* O(2×2)/Ru(0001) surface with hcp-site O at 1/4 ML coverage, C atom (bonded to 3 H and C) of intact adsorbed Pt(MeCp)Me3, surface coverage 0.99 nm⁻²: PBEsol ΔSCF on r2SCAN+rVV10 geometries (remark: not checked against measurements; partly dissociated, with a bond stretched by over 18%) core-level C 1s binding-energy shift (relative to C bonded to 3 H and C in gaseous Pt(MeCp)Me3, after adding the adsorbate-free surface's work function) -1.13 eV
* bare Cu2O(111), C atom (in C2F3O2; bonded to 2 O and C) of reacted CF3COOH (split into C2F3O2 (on Cu) and H (on O)), coverage 0.81 per nm²: HSE06 ΔSCF on r2SCAN+rVV10 geometries (remark: not checked against measurements; another termination may be more stable; the surface is metastable, as it has a lower form; includes a rearrangement of the slab; other products may be lower; less sure, as electrons probably drifted into a level that the hole pulls down) core-level C 1s binding-energy shift (relative to C bonded to 2 O and C in gaseous CF3COOH) -3.04 eV
* monoclinic HfO2(001) after fluorination, with 7.6 F atoms/nm² in bridge sites, C atom (bonded to 2 H, C and Zn) of intact adsorbed ZnEt2, surface coverage 0.95 nm⁻²: PBEsol ΔSCF on r2SCAN+rVV10 geometries (remark: not checked against measurements; one of several forms of this termination; the surface is metastable, as it has a lower form) core-level C 1s binding-energy shift (relative to C bonded to 2 H, C and Zn in gaseous ZnEt2) -0.42 eV
* hydroxylated α-cristobalite SiO2(101) (single silanols, 4.9 OH/nm²), C atom (in C4H10GaO3; bonded to 2 H, C and Ga) of the adsorbed product of the step O-GaEt2* + O3 → O-GaEt(OOOEt)* (earlier: GaEt3 binds at O-H and loses Et as C2H6), surface coverage 0.61 nm⁻²: HSE06 ΔSCF on r2SCAN+rVV10 geometries (remark: not checked against measurements; the product may have lower forms) core-level C 1s binding-energy shift (relative to C bonded to 2 H, C and Ga in gaseous GaEt3) 0.35 eV
* chlorinated α-phase Al2O3(0001) bearing 5.1 terminal chlorine (Cl) and 5.1 bridging OH groups per nm², C atom (in C6H18N3Zr; bonded to 3 H and N; one of 6 alike) of the adsorbed product of the step O-H* + Zr(NMe2)4 → O-Zr(NMe2)3* + HNMe2, surface coverage 0.73 nm⁻²: r2SCAN ΔSCF on r2SCAN+rVV10 geometries (remark: not checked against measurements; the product may have lower forms) core-level C 1s binding-energy shift (relative to C bonded to 3 H and N in gaseous Zr(NMe2)4, a mean over 8 such atoms) 1.53 eV, initial-state part of the C 1s shift (relative to C bonded to 3 H and N in gaseous Zr(NMe2)4, a mean over 8 such atoms) 2.35 eV, final-state (screening) part of the C 1s shift (relative to C bonded to 3 H and N in gaseous Zr(NMe2)4, a mean over 8 such atoms) -0.82 eV
* Mo(110)-(2×1) with 0.5 ML of O in threefold hollow sites, C atom (bonded to 3 H and N; one of 6 alike) of intact adsorbed ZrCp(NMe2)3, surface coverage 0.89 nm⁻²: RPBE ΔSCF on r2SCAN+rVV10 geometries (remark: not checked against measurements; at best metastable, as a reacted form is lower) core-level C 1s binding-energy shift (relative to C bonded to 3 H and N in gaseous ZrCp(NMe2)3, after adding the adsorbate-free surface's work function) -0.61 eV
* Si0.5Ge0.5(100)-(2×1), with one Cl on each dimer atom, C atom (in C8H24HfN4; bonded to 3 H and N; C-N 1.44 Å; one of 6 alike) of reacted Hf(NMe2)4 (turned into C8H24ClHfN4 (with Cl from the slab, on Si)), coverage 0.82 per nm²: r2SCAN ΔSCF on r2SCAN+rVV10 geometries (remark: not checked against measurements; one random arrangement of the alloy; other products may be lower) core-level C 1s binding-energy shift (relative to C bonded to 3 H and N in gaseous Hf(NMe2)4, a mean over 8 such atoms) -0.21 eV, initial-state part of the C 1s shift (relative to C bonded to 3 H and N in gaseous Hf(NMe2)4, a mean over 8 such atoms) 0.79 eV, final-state (screening) part of the C 1s shift (relative to C bonded to 3 H and N in gaseous Hf(NMe2)4, a mean over 8 such atoms) -1.00 eV
* clean β-Ga2O3(010) surface, C atom (in C2H6N; bonded to 3 H and N; one of 2 alike) of the adsorbed product of the step Hf(NMe2)4 → Hf(NMe2)3* + NMe2*, surface coverage 0.73 nm⁻²: PBEsol ΔSCF on r2SCAN+rVV10 geometries (remark: not checked against measurements; the surface is metastable, as it has a lower form; the product may have lower forms) core-level C 1s binding-energy shift (relative to C bonded to 3 H and N in gaseous Hf(NMe2)4, a mean over 8 such atoms) 0.30 eV